DFT results

Formula  Space group  Functional  DOS within ~0.4 eV of E_F [states/eV per atom]
tetragonal PtPdSi  No. 129  DFT (PBEsol)  0.222